crystal; symmetry; method; remark; ionic contribution to the electro-optic coefficient r33 [pm/V]
Zn3Al2SeS5; R3; DFT (r2SCAN); signs depend on the cell's orientation; -0.22